## Mo/Ru(0001) (single adatom, 1 ML H in fcc hollows), including any reaction with the surface
r2SCAN+rVV10 results
remark: this method missed its lab check; it reacts with the surface, and a lower structure may well be missing
single-atom adsorption strength relative to the gas-phase atom (higher = more strongly bound): 3.47 eV

## a single Mo adatom on graphene, unreacted with the surface
r2SCAN+rVV10 results
remark: this method missed its lab check
single-atom adsorption strength relative to the gas-phase atom (higher = more strongly bound): 0.29 eV

## single Ru adatom on β-Si3N4(0001) with 6.0 Si-H and 6.0 NH per nm², including any reaction with the surface
GGA-PBEsol results
remark: the same calculation in r2SCAN+rVV10 missed its lab check; it reacts with the surface, and a lower structure may well be missing
single-atom adsorption strength relative to the gas-phase atom (higher = more strongly bound): 3.21 eV

## single Nb adatom on monolayer h-BN, unreacted with the surface
rev-vdW-DF2 results
remark: the same calculation in r2SCAN+rVV10 missed its lab check; the program warned about an electronic state
single-atom adsorption strength relative to the gas-phase atom (higher = more strongly bound): 1.05 eV

## adsorbed Ru monomer on the half-monolayer (2×1) phase of O on Mo(110) (O in threefold hollow sites), including any reaction with the surface
GGA-PBEsol results
remark: the same calculation in r2SCAN+rVV10 missed its lab check; it reacts with the surface, and a lower structure may well be missing
single-atom adsorption strength relative to the gas-phase atom (higher = more strongly bound): 5.80 eV

## a single Cu adatom on hydroxylated monoclinic HfO2(-111), with 2.3 terminal OH and 2.3 bridging OH per nm², unreacted with the surface
HSE06+D3(BJ)//r2SCAN+rVV10 results
remark: the same calculation in r2SCAN+rVV10 missed its lab check
single-atom adsorption strength relative to the gas-phase atom (higher = more strongly bound): 1.08 eV

## single Co adatom on Si0.5Ge0.5(100)-(2×1), with one H on each dimer atom, including any reaction with the surface
rev-vdW-DF2 results
remark: the same calculation in r2SCAN+rVV10 missed its lab check; an atom lies within the surface; it reacts with the surface, and a lower structure may well be missing
single-atom adsorption strength relative to the gas-phase atom (higher = more strongly bound): 3.52 eV

## single Al adatom on α-cristobalite SiO2(101) with 4.9 single silanols per nm², unreacted with the surface
r2SCAN+rVV10 results
remark: this method missed its lab check
single-atom adsorption strength relative to the gas-phase atom (higher = more strongly bound): 0.72 eV

## isolated Ag atom on H–Si(111) with one H bonded to every outermost Si atom, unreacted with the surface
rev-vdW-DF2 results
remark: the same calculation in r2SCAN+rVV10 missed its lab check
single-atom adsorption strength relative to the gas-phase atom (higher = more strongly bound): 0.47 eV

## single Rh adatom on hydroxylated α-Al2O3(0001), with 15.3 bridging OH per nm², unreacted with the surface
GGA-PBEsol results
remark: the same calculation in r2SCAN+rVV10 missed its lab check
single-atom adsorption strength relative to the gas-phase atom (higher = more strongly bound): 1.54 eV

## a single Cu adatom on bare InP(110), unreacted with the surface
HSE06+D3(BJ)//r2SCAN+rVV10 results
remark: the same calculation in r2SCAN+rVV10 missed its lab check; an atom lies within the surface
single-atom adsorption strength relative to the gas-phase atom (higher = more strongly bound): 2.33 eV

## individual Cu adatom on the (111) face of copper, unreacted with the surface
GGA-PBEsol results
remark: the same calculation in r2SCAN+rVV10 missed its lab check
single-atom adsorption strength relative to the gas-phase atom (higher = more strongly bound): 3.11 eV

## Co adatom on bare WC(0001), W-terminated, unreacted with the surface
RPBE results
remark: the same calculation in r2SCAN+rVV10 missed its lab check
single-atom adsorption strength relative to the gas-phase atom (higher = more strongly bound): 3.97 eV

## adsorbed Cu monomer on the half-monolayer (2×1) phase of O on W(110) (O in threefold hollow sites), unreacted with the surface
GGA-PBEsol results
remark: the same calculation in r2SCAN+rVV10 missed its lab check
single-atom adsorption strength relative to the gas-phase atom (higher = more strongly bound): 3.18 eV

## a single Mo adatom on Ta(110), unreacted with the surface
GGA-PBEsol results
remark: the same calculation in r2SCAN+rVV10 missed its lab check
single-atom adsorption strength relative to the gas-phase atom (higher = more strongly bound): 5.83 eV

## W adatom on bare TiN(111), Ti-terminated, unreacted with the surface
GGA-PBEsol results
remark: the same calculation in r2SCAN+rVV10 missed its lab check; includes a change of the slab's own moment; the program warned about an electronic state; the slab's magnetism may be an artefact
single-atom adsorption strength relative to the gas-phase atom (higher = more strongly bound): 6.28 eV